Relaxed structures from a DFT study of an O vacancy holding one H in amorphous In-Mg-Zn oxide (In:Mg:Zn = 3:1:2)

They can include metastable forms and reference structures, such as a clean host or a free molecule. Learned potentials proposed many of the starting structures, and made any amorphous part.

A periodic cell (HIn36Mg12O89Zn24, charge -1), relaxed in HSE06:
162
Lattice="12.7287 0 0 0 12.7287 0 0 0 12.7287" pbc="T T T"
O 11.353 2.667 0.27
O 1.127 10.56 0.322
O 6.996 10.983 0.41
O 2.956 6.308 0.526
O 10.059 6.592 0.677
In 5.242 7.179 0.677
O 10.491 9.304 0.667
Zn 8.405 9.562 0.655
In 1.954 8.359 0.784
O 7.823 3.796 0.928
Zn 11.943 5.845 0.865
In 2.464 12.163 0.866
In 8.095 5.926 1.022
O 4.148 9.044 1.022
Mg 9.461 12.443 0.991
O 11.479 12.412 0.997
O 0.897 4.013 1.141
Zn 11.969 10.47 1.052
O 0.039 7.578 1.169
O 7.256 7.977 1.3
Zn 2.03 2.32 1.541
O 5.184 1.665 1.674
O 9.097 1.415 1.845
In 4.927 3.829 1.82
Zn 12.014 3.187 2.041
Mg 2.192 5.257 2.098
O 1.466 0.601 2.25
O 5.223 5.838 2.206
Mg 10.996 8.004 2.176
O 8.906 11.018 2.152
Zn 7.001 11.319 2.373
In 7.335 2.286 2.554
O 3.043 3.52 2.641
O 11.333 4.932 2.581
O 2.289 8.697 2.833
O 3.515 11.643 2.774
In 12.404 12.675 2.95
Zn 4.849 0.414 3.143
O 7.964 5.922 3.11
In 4.096 9.629 3.073
O 11.869 10.665 3.075
O 6.835 0.294 3.41
Zn 9.581 4.973 3.439
In 7.43 8.024 3.375
O 6.125 9.867 3.423
O 11.918 1.954 3.491
Mg 10.01 1.673 3.573
O 5.986 3.423 3.576
O 9.478 8.405 3.573
O 1.52 5.956 3.78
O 8.909 3.187 3.904
In 9.921 10.534 3.877
O 11.933 7.529 4.04
Mg 5.97 5.382 4.105
Zn 12.281 5.564 4.141
Zn 3.624 2.761 4.412
In 1.169 8.077 4.383
O 9.987 0.039 4.673
O 6.016 7.343 4.694
In 2.457 11.836 4.721
O 3.875 0.801 4.832
O 0.519 12.641 4.944
O 4.125 4.584 5.098
O 8.126 10.571 5.086
In 7.868 0.026 5.243
Mg 0.268 1.903 5.211
O 3.841 10.134 5.2
O 10.093 5.405 5.362
In 10.348 7.568 5.397
O 1.145 9.97 5.398
O 1.923 2.832 5.514
In 2.136 4.972 5.529
In 5.967 9.973 5.678
In 8.51 3.875 5.841
O 10.773 9.777 5.779
Zn 12.292 11.04 5.825
O 6.847 5 6.021
O 0.044 5.183 6.012
O 6.201 12.11 6.233
O 8.454 1.834 6.32
O 1.952 7.424 6.369
O 11.713 2.372 6.614
In 10.312 0.86 6.747
Zn 5.155 4.171 6.68
In 6.5 7.143 6.706
O 8.619 7.813 6.718
In 4.482 0.305 6.861
In 9 9.973 6.889
Zn 11.294 4.275 6.955
In 2.497 9.592 6.962
O 2.65 11.864 6.98
Zn 0.285 6.66 7.245
Mg 2.553 2.7 7.387
O 11.235 7.395 7.434
O 8.898 12.019 7.376
O 4.536 2.366 7.467
O 11.81 12.112 7.516
O 5.001 5.965 7.59
O 2.44 4.64 7.678
O 9.312 4.413 7.831
In 3.129 6.63 8.152
In 9.208 6.519 8.33
In 1.04 12.248 8.321
Zn 7.144 12.381 8.292
O 3.739 8.688 8.375
O 1.377 1.602 8.47
O 0.834 9.996 8.525
O 5.176 12.017 8.609
In 11.751 8.969 8.679
Mg 12.163 2.19 8.786
O 9.879 9.831 8.82
Zn 5.271 10.035 8.758
O 10.293 1.391 8.892
O 11.985 4.156 8.92
O 1.133 6.664 9.034
O 7.26 6.86 9.021
H 6.871 9.49 8.995
O 7.234 1.381 9.134
Zn 1.096 4.656 9.119
In 8.605 2.887 9.152
Mg 5.484 2.234 9.266
In 10.202 11.998 9.276
Mg 5.78 5.634 9.357
O 6.442 3.888 9.725
Zn 8.155 9.833 10.002
O 8.216 11.718 10.012
O 4.016 6.295 10.134
O 10.174 6.686 10.103
O 1.906 12.085 10.242
Zn 3.92 12.125 10.245
O 4.083 1.394 10.332
Zn 10.839 4.901 10.379
Mg 2.063 1.541 10.53
Mg 3.8 8.348 10.492
O 4.364 10.253 10.495
O 11.808 11.668 10.594
O 1.968 3.846 10.703
O 12.1 8.706 10.717
O 0.039 1.852 10.751
O 9.398 3.678 10.898
Zn 0.608 7.132 10.862
In 0.883 10.334 10.887
Zn 7.687 0.493 11.023
Zn 7.156 7.4 10.953
O 2.007 8.468 11.372
O 8.491 8.724 11.485
In 3.338 5.064 11.627
O 12.35 5.542 11.641
O 5.471 8.194 11.599
Zn 6.649 3.873 11.718
In 10.415 7.941 11.787
O 9.506 0.63 11.927
In 11.622 0.608 11.881
In 0.27 3.548 11.931
O 6.778 1.83 11.968
O 6.763 5.861 12.122
In 4.699 1.459 12.365
In 5.279 10.236 12.363
O 4.682 3.739 12.453
O 4.222 12.074 12.514
O 2.443 1.442 12.591
In 9.245 2.599 12.708

A periodic cell (HIn36Mg12O89Zn24, charge +1), relaxed in r2SCAN:
162
Lattice="12.7287 0 0 0 12.7287 0 0 0 12.7287" pbc="T T T"
In 9.228 2.568 0
O 11.352 2.666 0.296
O 1.126 10.567 0.347
O 7.065 11.094 0.33
O 2.987 6.325 0.547
Zn 8.438 9.625 0.647
O 10.028 6.633 0.716
In 5.152 7.178 0.705
O 10.494 9.352 0.689
In 1.917 8.391 0.752
Zn 11.912 5.851 0.869
In 2.443 12.206 0.871
O 7.8 3.811 0.986
O 4.111 9.078 0.976
Mg 9.463 12.404 0.969
O 11.478 12.411 1.037
In 8.075 5.922 1.087
O 0.004 7.596 1.132
Zn 11.994 10.48 1.094
O 0.872 4.058 1.166
O 7.26 7.991 1.254
Zn 2.002 2.352 1.573
O 5.184 1.644 1.661
O 9.071 1.378 1.838
In 4.901 3.826 1.776
Zn 11.995 3.22 2.066
Mg 2.167 5.291 2.112
Mg 10.999 8.023 2.189
O 8.88 11.009 2.183
O 1.453 0.64 2.289
O 5.236 5.851 2.271
Zn 6.991 11.454 2.269
In 7.297 2.251 2.541
O 11.283 4.968 2.601
O 3.035 3.56 2.651
O 2.254 8.689 2.81
O 3.479 11.691 2.798
In 4.024 9.677 2.999
In 12.381 12.703 2.984
O 11.883 10.664 3.127
Zn 4.824 0.449 3.161
O 7.852 5.987 3.23
O 6.097 9.929 3.198
In 7.442 8.125 3.338
O 6.815 0.29 3.45
O 11.89 1.996 3.522
Zn 9.533 5.029 3.455
Mg 9.982 1.688 3.567
O 5.878 3.322 3.587
O 9.49 8.422 3.577
O 1.494 5.981 3.79
O 8.867 3.22 3.875
In 9.918 10.556 3.909
O 11.931 7.55 4.049
Mg 5.987 5.226 4.053
Zn 12.259 5.575 4.16
Zn 3.695 2.819 4.406
In 1.168 8.099 4.401
O 9.96 0.025 4.67
In 2.425 11.89 4.729
O 3.872 0.84 4.843
O 0.477 12.679 4.994
O 4.175 4.696 5.116
O 6.183 7.982 5.057
O 8.07 10.482 5.127
Mg 0.284 1.96 5.215
O 3.881 10.096 5.184
In 7.872 0.046 5.299
O 10.085 5.442 5.372
In 10.355 7.611 5.41
O 1.175 10.005 5.404
In 5.971 10.116 5.352
O 1.967 2.873 5.503
In 2.149 5.013 5.529
O 10.729 9.793 5.841
Zn 12.291 11.037 5.827
In 8.588 3.861 5.858
O 6.843 4.939 5.893
O 0.043 5.22 6.04
O 6.152 12.052 6.163
O 8.481 1.847 6.358
O 1.996 7.439 6.378
O 11.729 2.386 6.644
Zn 5.126 4.151 6.715
In 6.672 6.866 6.688
In 10.351 0.833 6.776
O 8.616 7.758 6.813
In 4.485 0.324 6.861
Zn 11.339 4.281 6.99
In 2.557 9.608 6.975
In 8.935 9.983 6.983
O 2.67 11.875 6.959
Zn 0.326 6.698 7.272
Mg 2.566 2.717 7.388
O 8.851 12.057 7.362
O 4.561 2.394 7.476
O 11.271 7.441 7.47
O 11.801 12.058 7.55
O 2.499 4.663 7.683
O 5.141 5.92 7.695
O 9.306 4.446 7.852
In 3.205 6.643 8.143
O 3.896 8.692 8.316
In 1.058 12.264 8.32
In 9.441 6.528 8.351
Zn 7.146 12.376 8.356
O 1.39 1.62 8.469
O 0.932 10.02 8.522
In 11.797 9.116 8.633
O 5.199 12.027 8.58
Mg 12.178 2.211 8.817
Zn 5.504 10.034 8.786
O 10.307 1.394 8.915
O 11.984 4.194 8.948
O 9.885 9.861 8.875
O 1.191 6.681 9.034
H 7.102 7.912 8.958
Zn 1.113 4.683 9.106
O 7.311 6.965 9.147
O 7.236 1.375 9.186
In 8.62 2.877 9.184
Mg 5.506 2.27 9.272
In 10.184 12.023 9.38
Mg 5.799 5.676 9.553
O 6.507 3.918 9.747
Zn 8.027 9.82 9.878
O 8.167 11.693 10.037
O 4.02 6.335 10.16
O 10.087 6.63 10.242
O 1.955 12.106 10.248
Zn 3.954 12.124 10.209
O 4.112 1.399 10.327
O 4.502 10.273 10.446
Mg 2.081 1.554 10.53
Zn 10.853 4.876 10.475
Mg 3.844 8.392 10.466
O 11.855 11.677 10.619
O 1.972 3.838 10.68
O 12.119 8.715 10.675
O 0.055 1.862 10.755
Zn 0.623 7.152 10.839
O 9.395 3.677 10.945
In 0.906 10.36 10.902
Zn 7.663 0.448 11.091
Zn 7.257 7.46 11.297
O 2.038 8.497 11.341
O 8.527 8.847 11.45
In 3.306 5.074 11.626
O 5.489 8.202 11.628
Zn 6.69 3.845 11.742
O 12.37 5.569 11.654
In 10.456 7.999 11.803
O 9.533 0.59 11.898
In 11.664 0.622 11.926
In 0.282 3.556 11.947
O 6.838 1.834 12.039
O 6.728 5.832 12.144
In 4.707 1.447 12.356
O 4.694 3.744 12.419
In 5.323 10.266 12.367
O 4.209 12.066 12.514
O 2.434 1.482 12.609

A periodic cell (HIn36Mg12O89Zn24, charge +1), relaxed in HSE06:
162
Lattice="12.7287 0 0 0 12.7287 0 0 0 12.7287" pbc="T T T"
In 9.265 2.604 0.015
O 11.368 2.683 0.295
O 1.123 10.571 0.342
O 7.033 11.046 0.336
O 2.983 6.32 0.54
Zn 8.435 9.625 0.642
O 10.023 6.623 0.703
In 5.148 7.172 0.729
O 10.495 9.336 0.686
In 1.913 8.386 0.759
Zn 11.912 5.854 0.867
In 2.438 12.199 0.872
O 7.833 3.809 0.981
O 4.103 9.065 0.994
Mg 9.495 12.447 1.006
O 11.496 12.427 1.023
In 8.075 5.922 1.087
O 0.009 7.593 1.142
Zn 11.979 10.491 1.093
O 0.881 4.045 1.174
O 7.253 7.979 1.268
Zn 2.009 2.344 1.561
O 5.173 1.642 1.659
In 4.894 3.812 1.787
O 9.095 1.412 1.863
Zn 11.991 3.225 2.075
Mg 2.181 5.282 2.114
Mg 11 8.024 2.188
O 8.889 11.028 2.169
O 1.446 0.634 2.263
O 5.211 5.838 2.277
Zn 6.994 11.442 2.265
In 7.316 2.256 2.536
O 11.287 4.975 2.607
O 3.036 3.546 2.654
O 2.253 8.691 2.813
O 3.467 11.691 2.813
In 4.012 9.688 3.001
In 12.39 12.711 2.977
O 11.856 10.698 3.124
Zn 4.83 0.456 3.172
O 7.853 5.989 3.216
O 6.083 9.921 3.196
In 7.444 8.117 3.336
O 6.826 0.296 3.437
O 11.893 1.985 3.523
Zn 9.537 5.034 3.478
Mg 9.985 1.697 3.602
O 5.911 3.324 3.559
O 9.486 8.425 3.581
O 1.514 5.98 3.794
O 8.877 3.23 3.896
In 9.902 10.562 3.902
Mg 5.993 5.206 4.04
Zn 12.277 5.596 4.148
O 11.94 7.565 4.061
Zn 3.647 2.802 4.415
In 1.18 8.097 4.402
O 9.945 0.029 4.683
In 2.436 11.88 4.745
O 3.864 0.835 4.855
O 0.498 12.669 4.976
O 4.164 4.659 5.114
O 6.205 7.999 5.055
O 8.063 10.492 5.123
Mg 0.279 1.938 5.222
O 3.88 10.092 5.184
In 7.862 0.047 5.294
In 5.968 10.124 5.332
O 10.07 5.46 5.393
In 10.358 7.622 5.41
O 1.176 9.998 5.406
O 1.942 2.873 5.521
In 2.147 5.002 5.53
O 10.707 9.799 5.822
Zn 12.285 11.034 5.816
In 8.578 3.862 5.865
O 6.84 4.942 5.888
O 0.05 5.222 6.027
O 6.133 12.056 6.128
O 8.473 1.847 6.339
O 1.995 7.442 6.373
O 11.713 2.378 6.626
Zn 5.115 4.157 6.72
In 6.677 6.867 6.662
In 10.333 0.845 6.771
O 8.613 7.751 6.822
In 4.491 0.322 6.867
Zn 11.355 4.272 6.977
In 2.539 9.606 6.976
In 8.927 9.986 6.971
O 2.675 11.87 6.967
Zn 0.33 6.693 7.263
Mg 2.561 2.716 7.397
O 8.849 12.056 7.351
O 4.555 2.383 7.485
O 11.273 7.444 7.461
O 11.808 12.086 7.537
O 2.504 4.67 7.675
O 5.14 5.95 7.673
O 9.288 4.442 7.855
In 3.2 6.65 8.14
In 9.437 6.519 8.338
O 3.859 8.695 8.318
In 1.058 12.26 8.313
Zn 7.17 12.384 8.38
O 1.385 1.612 8.471
O 0.9 10.017 8.514
O 5.22 12.033 8.573
In 11.797 9.076 8.657
Mg 12.179 2.206 8.818
O 9.912 9.872 8.844
Zn 5.489 10.033 8.775
O 10.309 1.394 8.908
O 11.997 4.186 8.931
H 7.111 7.889 8.943
O 1.19 6.679 9.031
Zn 1.125 4.682 9.118
O 7.25 1.397 9.185
In 8.63 2.885 9.194
O 7.316 6.957 9.164
Mg 5.506 2.26 9.29
In 10.223 12.018 9.331
Mg 5.787 5.675 9.519
O 6.481 3.925 9.75
Zn 8.101 9.838 9.899
O 8.229 11.714 10.04
O 4.016 6.329 10.147
O 10.136 6.65 10.2
O 1.946 12.085 10.23
Zn 3.953 12.113 10.204
O 4.105 1.384 10.332
O 4.513 10.264 10.45
Mg 2.079 1.537 10.533
Zn 10.867 4.881 10.456
Mg 3.831 8.391 10.472
O 11.846 11.689 10.619
O 1.98 3.856 10.698
O 12.113 8.72 10.694
O 0.056 1.869 10.767
Zn 0.622 7.155 10.839
O 9.411 3.676 10.937
In 0.894 10.364 10.907
Zn 7.699 0.476 11.091
Zn 7.217 7.459 11.295
O 2.029 8.506 11.354
O 8.527 8.816 11.451
In 3.328 5.078 11.627
Zn 6.668 3.843 11.745
O 12.377 5.552 11.655
O 5.456 8.185 11.652
In 10.447 7.985 11.807
O 9.53 0.635 11.943
In 11.65 0.631 11.913
O 6.792 1.831 12.017
In 0.303 3.554 11.959
O 6.728 5.831 12.175
In 4.695 1.435 12.36
O 4.68 3.746 12.439
In 5.293 10.25 12.377
O 4.195 12.053 12.526
O 2.44 1.467 12.602

A periodic cell (HIn36Mg12O89Zn24, charge +1), relaxed in r2SCAN:
162
Lattice="12.7287 0 0 0 12.7287 0 0 0 12.7287" pbc="T T T"
O 11.315 2.639 0.264
O 1.135 10.546 0.344
O 7.128 11.027 0.329
O 2.993 6.327 0.531
In 5.223 7.19 0.687
In 1.97 8.382 0.744
O 10.507 9.308 0.701
O 10.057 6.583 0.793
Zn 8.455 9.514 0.755
Zn 11.966 5.813 0.923
In 2.478 12.168 0.855
Mg 9.407 12.366 0.941
O 7.768 3.812 0.98
O 4.17 9.095 0.965
O 11.445 12.382 1.01
In 8.065 5.935 1.089
O 0.031 7.588 1.119
Zn 11.994 10.457 1.086
O 0.867 4.03 1.151
O 7.25 7.983 1.353
O 5.182 1.656 1.649
Zn 2.011 2.312 1.578
O 9.047 1.361 1.799
In 4.919 3.854 1.783
Zn 11.987 3.18 2.028
Mg 2.175 5.277 2.091
Mg 11.005 7.998 2.216
O 8.892 10.981 2.201
O 1.476 0.581 2.3
O 5.226 5.874 2.279
Zn 6.991 11.354 2.298
In 7.286 2.259 2.532
O 3.039 3.546 2.626
O 11.292 4.911 2.608
O 2.329 8.626 2.803
O 3.519 11.641 2.756
In 4.091 9.632 3.037
In 12.368 12.673 2.954
Zn 4.837 0.41 3.113
O 11.882 10.634 3.103
O 7.85 5.954 3.241
O 6.122 9.914 3.345
O 6.813 0.272 3.382
Zn 9.529 5.005 3.434
In 7.427 8.088 3.442
Mg 9.983 1.678 3.508
O 11.893 1.966 3.484
O 5.878 3.341 3.605
O 9.485 8.402 3.597
O 1.47 5.944 3.767
O 8.86 3.193 3.858
In 9.929 10.522 3.92
O 11.919 7.512 4.041
Mg 5.97 5.274 4.099
Zn 12.229 5.531 4.172
In 1.158 8.06 4.345
Zn 3.724 2.809 4.375
O 9.981 0.026 4.623
In 2.409 11.888 4.654
O 3.866 0.817 4.781
O 0.466 12.671 4.967
O 4.146 4.684 5.1
O 6.16 7.888 5.124
O 8.081 10.504 5.148
In 7.888 0.025 5.189
Mg 0.281 1.944 5.176
O 3.878 10.088 5.214
O 1.137 10.013 5.275
O 10.087 5.408 5.35
In 10.353 7.579 5.425
O 1.976 2.823 5.47
In 2.12 4.954 5.493
In 5.979 10.044 5.598
In 8.544 3.859 5.834
O 10.76 9.783 5.845
Zn 12.281 11.052 5.814
O 6.835 4.98 5.96
O 0.033 5.181 6.033
O 6.21 12.147 6.2
O 8.454 1.823 6.307
O 1.936 7.456 6.372
O 11.747 2.398 6.614
In 10.351 0.877 6.709
Zn 5.123 4.158 6.692
In 4.46 0.354 6.787
O 8.658 7.811 6.79
In 6.688 6.919 6.861
In 2.437 9.614 6.868
O 2.653 11.863 6.922
Zn 11.291 4.28 6.986
In 8.972 9.975 6.986
Zn 0.289 6.668 7.244
O 8.956 12.051 7.35
O 4.542 2.408 7.441
Mg 2.545 2.678 7.366
O 11.243 7.39 7.479
O 11.818 12.11 7.527
O 2.39 4.594 7.669
O 5.021 5.929 7.654
O 9.312 4.442 7.824
H 4.592 8.628 7.97
Zn 7.202 12.518 8.146
In 3.091 6.502 8.173
O 3.682 8.596 8.334
In 1.067 12.248 8.311
In 9.329 6.536 8.399
O 1.393 1.597 8.477
O 0.902 9.986 8.461
Zn 5.702 10.388 8.633
O 5.205 12.298 8.599
In 11.8 9.006 8.678
Mg 12.176 2.183 8.794
O 10.298 1.426 8.878
O 9.915 9.852 8.901
O 11.944 4.15 8.955
O 1.126 6.644 9.044
O 7.296 6.854 9.036
Zn 1.05 4.631 9.129
O 7.292 1.389 9.163
Mg 5.495 2.188 9.233
In 8.617 2.933 9.178
In 10.225 12.057 9.259
Mg 5.79 5.617 9.452
O 6.464 3.862 9.736
O 8.079 11.654 9.903
O 4.025 6.325 10.148
O 10.191 6.661 10.21
O 1.975 12.056 10.231
Zn 3.97 12.127 10.223
Zn 8.479 9.939 10.343
O 4.691 10.271 10.282
O 4.087 1.432 10.352
Mg 2.078 1.549 10.537
Zn 10.853 4.875 10.465
Mg 3.912 8.396 10.471
O 11.838 11.67 10.577
O 1.959 3.835 10.694
O 12.154 8.709 10.725
O 0.052 1.835 10.751
Zn 0.666 7.141 10.876
In 0.894 10.354 10.908
Zn 7.667 0.459 10.987
O 9.373 3.707 10.952
Zn 7.205 7.382 10.977
O 2.093 8.514 11.318
In 3.317 5.065 11.623
O 5.538 8.212 11.602
O 8.553 8.629 11.58
Zn 6.672 3.871 11.726
O 12.367 5.574 11.677
O 9.498 0.542 11.851
In 11.627 0.604 11.904
In 0.253 3.54 11.937
In 10.541 7.877 11.884
O 6.862 1.827 12.01
O 6.749 5.862 12.137
In 4.722 1.46 12.349
In 5.381 10.258 12.309
O 4.7 3.747 12.428
O 4.229 12.033 12.427
O 2.442 1.434 12.621
In 9.17 2.539 12.698

A periodic cell (HIn36Mg12O89Zn24, charge +1), relaxed in HSE06:
162
Lattice="12.7287 0 0 0 12.7287 0 0 0 12.7287" pbc="T T T"
O 11.327 2.657 0.262
O 1.133 10.55 0.341
O 7.082 10.982 0.343
O 2.984 6.316 0.527
In 5.224 7.186 0.705
O 10.505 9.299 0.694
Zn 8.443 9.52 0.739
O 10.049 6.585 0.772
In 1.968 8.369 0.754
Zn 11.959 5.821 0.912
In 2.474 12.163 0.855
O 7.804 3.812 0.979
O 4.162 9.078 0.98
Mg 9.446 12.412 0.982
O 11.467 12.399 0.998
In 8.066 5.934 1.087
O 0.036 7.586 1.131
Zn 11.98 10.466 1.089
O 0.874 4.014 1.157
O 7.248 7.973 1.36
O 5.175 1.656 1.648
Zn 2.019 2.308 1.563
O 9.069 1.395 1.827
In 4.911 3.843 1.792
Zn 11.978 3.189 2.035
Mg 2.179 5.266 2.094
Mg 10.998 7.995 2.209
O 8.898 10.999 2.184
O 1.471 0.58 2.27
O 5.216 5.861 2.276
Zn 6.993 11.344 2.302
In 7.302 2.266 2.529
O 3.04 3.536 2.628
O 11.292 4.924 2.608
O 2.334 8.622 2.808
O 3.508 11.644 2.769
In 12.384 12.686 2.945
In 4.081 9.643 3.038
Zn 4.841 0.42 3.124
O 11.857 10.674 3.102
O 7.853 5.957 3.225
O 6.11 9.903 3.347
O 6.822 0.279 3.378
In 7.428 8.079 3.438
Mg 9.986 1.689 3.545
O 11.894 1.959 3.485
Zn 9.531 5.006 3.454
O 5.903 3.344 3.579
O 9.48 8.406 3.6
O 1.483 5.94 3.773
O 8.864 3.202 3.883
In 9.914 10.529 3.907
O 11.926 7.529 4.05
Mg 5.98 5.256 4.087
Zn 12.239 5.552 4.165
In 1.168 8.056 4.344
Zn 3.685 2.794 4.383
O 9.964 0.034 4.64
In 2.427 11.878 4.674
O 3.868 0.811 4.799
O 0.494 12.665 4.947
O 4.136 4.652 5.101
O 6.191 7.898 5.129
O 8.077 10.517 5.14
In 7.878 0.032 5.19
Mg 0.275 1.925 5.184
O 3.88 10.085 5.217
O 1.147 10.007 5.271
O 10.076 5.425 5.364
In 10.356 7.589 5.424
O 1.955 2.82 5.482
In 2.114 4.941 5.492
In 5.98 10.045 5.588
In 8.538 3.864 5.846
O 10.748 9.792 5.818
Zn 12.284 11.05 5.792
O 6.834 4.984 5.959
O 0.037 5.183 6.025
O 6.207 12.145 6.194
O 8.452 1.828 6.301
O 1.936 7.461 6.367
O 11.731 2.388 6.6
In 10.336 0.883 6.709
Zn 5.114 4.163 6.696
In 4.474 0.349 6.802
O 8.666 7.814 6.798
In 6.694 6.92 6.854
In 2.428 9.607 6.866
O 2.665 11.857 6.932
Zn 11.304 4.272 6.982
In 8.978 9.981 6.961
Zn 0.294 6.667 7.238
O 8.96 12.048 7.344
O 4.536 2.397 7.45
Mg 2.542 2.673 7.371
O 11.253 7.404 7.471
O 11.832 12.123 7.515
O 5.017 5.948 7.641
O 2.392 4.595 7.661
O 9.302 4.446 7.83
H 4.568 8.597 7.954
In 3.088 6.496 8.172
Zn 7.223 12.528 8.168
O 3.668 8.587 8.327
In 1.073 12.242 8.302
In 9.323 6.54 8.394
O 0.884 9.982 8.441
O 1.388 1.588 8.479
Zn 5.675 10.374 8.63
O 5.226 12.291 8.605
In 11.802 8.995 8.683
Mg 12.177 2.175 8.799
O 10.302 1.42 8.875
O 11.954 4.14 8.946
O 9.932 9.857 8.866
O 1.132 6.634 9.041
O 7.294 6.85 9.028
Zn 1.061 4.623 9.137
O 7.3 1.413 9.164
Mg 5.495 2.187 9.25
In 8.625 2.941 9.182
In 10.254 12.052 9.225
Mg 5.783 5.62 9.431
O 6.445 3.871 9.735
O 8.15 11.683 9.916
O 4.017 6.314 10.14
O 10.207 6.672 10.188
O 1.961 12.032 10.216
Zn 3.964 12.115 10.227
Zn 8.518 9.946 10.311
O 4.681 10.253 10.292
O 4.084 1.417 10.355
Zn 10.859 4.88 10.45
Mg 2.078 1.538 10.541
Mg 3.896 8.384 10.48
O 11.822 11.675 10.583
O 1.964 3.848 10.712
O 12.143 8.713 10.724
O 0.056 1.839 10.765
O 9.385 3.699 10.943
Zn 0.655 7.143 10.868
In 0.881 10.354 10.919
Zn 7.699 0.487 10.992
Zn 7.184 7.379 10.987
O 2.078 8.516 11.331
In 3.333 5.065 11.627
O 5.509 8.191 11.618
O 8.545 8.634 11.553
Zn 6.657 3.866 11.726
O 12.369 5.556 11.673
O 9.498 0.587 11.901
In 11.615 0.612 11.893
In 0.269 3.538 11.947
In 10.518 7.881 11.874
O 6.825 1.827 11.999
O 6.755 5.859 12.154
In 5.348 10.238 12.316
In 4.715 1.45 12.352
O 4.69 3.749 12.445
O 4.215 12.019 12.435
O 2.454 1.421 12.612
In 9.203 2.572 12.714

A periodic cell (HIn36Mg12O89Zn24, charge +1), relaxed in r2SCAN:
162
Lattice="12.7287 0 0 0 12.7287 0 0 0 12.7287" pbc="T T T"
In 9.27 2.58 0.032
O 7.045 11.207 0.132
O 1.145 10.565 0.274
O 11.342 2.637 0.371
O 3.01 6.335 0.542
In 5.221 7.242 0.605
In 1.923 8.364 0.702
O 10.539 9.279 0.705
Zn 8.497 9.529 0.71
O 7.685 3.768 0.829
O 10.011 6.546 0.798
In 2.366 12.265 0.836
Zn 11.963 5.79 0.941
O 4.116 9.106 0.907
In 7.998 5.955 1.064
O 0.01 7.563 1.114
Zn 12.037 10.433 1.065
O 11.506 12.366 1.061
O 0.821 4.095 1.194
Mg 9.547 12.463 1.156
O 7.244 8.052 1.295
O 5.356 1.692 1.528
Zn 1.953 2.384 1.584
In 4.957 3.871 1.715
O 9.113 1.446 1.942
Zn 11.957 3.182 2.143
Mg 2.181 5.305 2.104
O 8.836 10.944 2.112
O 5.329 5.886 2.176
Mg 11.033 7.984 2.215
Zn 6.966 11.441 2.153
O 1.347 0.686 2.262
In 7.32 2.297 2.573
O 3.086 3.579 2.56
O 11.309 4.961 2.64
O 3.472 11.81 2.691
O 2.247 8.689 2.757
In 3.952 9.787 2.912
Zn 4.885 0.5 2.992
In 12.301 12.688 3.037
O 6.059 9.95 3.113
O 11.928 10.586 3.075
O 7.824 6.043 3.211
O 6.865 0.249 3.381
Zn 9.55 5.177 3.419
In 7.415 8.146 3.391
O 11.82 1.992 3.604
O 5.866 3.362 3.564
O 9.488 8.388 3.571
O 8.816 3.421 3.744
Mg 9.889 1.778 3.807
O 1.51 5.981 3.788
In 9.965 10.479 3.833
Mg 5.978 5.273 4.047
O 11.93 7.522 4.047
Zn 12.283 5.55 4.182
Zn 3.777 2.872 4.337
In 1.164 8.091 4.357
O 10.089 12.569 4.526
O 4.108 0.934 4.705
In 2.542 12.111 4.747
O 0.499 12.647 4.965
O 4.181 4.748 5.069
O 3.825 10.277 5.06
O 8.067 10.425 5.074
Mg 0.303 1.959 5.2
O 6.164 8.069 5.166
In 5.904 10.183 5.235
In 7.938 12.646 5.204
O 2 2.851 5.384
O 10.072 5.463 5.368
In 10.365 7.589 5.428
O 1.169 9.936 5.448
In 2.151 4.97 5.523
O 8.816 1.797 5.732
In 8.548 3.909 5.795
O 10.799 9.764 5.799
Zn 12.335 11.018 5.801
O 6.847 5.039 5.886
O 0.03 5.153 6.033
O 6.228 12 6.21
O 1.955 7.346 6.379
O 11.763 2.383 6.643
In 10.424 0.814 6.699
Zn 5.138 4.139 6.666
O 2.61 0.127 6.799
In 4.691 0.507 6.815
In 6.623 6.94 6.844
O 8.619 7.863 6.782
In 9.047 9.995 6.9
Zn 11.277 4.266 6.979
In 2.411 9.366 7.017
Mg 2.54 2.504 7.289
Zn 0.279 6.594 7.294
O 8.901 12.052 7.288
O 4.559 2.477 7.473
O 11.231 7.375 7.49
O 11.846 12.09 7.532
O 2.451 4.53 7.649
H 3.27 10.877 7.576
O 5.095 5.819 7.69
O 9.275 4.407 7.804
In 3.184 6.458 8.194
In 1.133 12.384 8.23
O 7.181 1.638 8.331
O 3.905 8.466 8.34
In 9.29 6.515 8.36
Zn 7.208 12.476 8.382
O 0.854 10.008 8.535
O 1.26 1.766 8.56
Zn 4.535 10.371 8.583
In 11.771 8.998 8.679
O 5.261 12.161 8.659
O 10.242 1.403 8.847
Mg 12.084 2.237 8.838
O 9.89 9.886 8.847
O 11.928 4.207 8.931
O 1.174 6.578 9.035
O 7.275 6.941 9.005
Zn 1.093 4.527 9.054
In 8.529 2.875 9.214
Mg 5.573 2.209 9.32
In 10.271 12.068 9.261
Mg 5.843 5.628 9.504
O 6.569 3.894 9.789
O 8.184 11.767 9.983
O 4.061 6.266 10.197
O 10.059 6.633 10.221
O 1.842 12.167 10.206
O 3.97 1.489 10.252
Zn 8.571 10.012 10.348
Zn 3.847 12.258 10.299
Zn 10.819 4.879 10.424
Mg 3.847 8.318 10.431
Mg 1.972 1.652 10.509
O 4.142 10.311 10.455
O 1.884 3.848 10.738
O 12.113 8.666 10.705
O 11.739 11.609 10.676
O 12.655 1.87 10.798
Zn 0.626 7.086 10.828
In 0.916 10.341 10.833
O 9.425 3.615 10.939
Zn 7.224 7.468 10.945
O 2.023 8.427 11.304
O 6.637 1.669 11.463
O 5.549 8.329 11.514
Zn 7.569 0.023 11.595
In 3.27 5.053 11.638
O 8.582 8.696 11.572
Zn 6.7 3.864 11.73
O 12.286 5.584 11.677
In 10.546 7.828 11.892
In 11.611 0.565 11.95
In 0.192 3.565 11.983
O 9.453 0.558 12.061
O 6.722 5.941 12.091
In 4.647 1.522 12.271
In 5.232 10.318 12.261
O 4.715 3.758 12.369
O 4.17 12.135 12.475
O 2.399 1.526 12.602
